Calculated properties

Within TASK, Si on C's site near the interface of nitrided SiO2 on the polar faces of 4H-SiC (3.8 Å into the 4H-SiC from interface 1, the Si face, (0001), of 4H-SiC against nitrided SiO2, at a site bonded to 4 Si) (remark: one site in one model; the same calculation in HSE06 missed its lab check) is found to have an effective correlation energy U for defect charge q = +1 of 0.54 eV.
a vacant Si site near the SiO2/Si(001) interface (structural model 3) (7.6 Å into the Si from interface 1, at a site bonded to 4 Si) was studied in r2SCAN (remark: one site in one model; the same calculation in HSE06 missed its lab check), where its effective correlation energy U for defect charge q = +1 equals 0.43 eV, its effective correlation energy U for defect charge q = 0 equals 0.34 eV, its effective correlation energy U for defect charge q = -1 equals 0.35 eV and its effective correlation energy U for defect charge q = -2 equals 0.59 eV.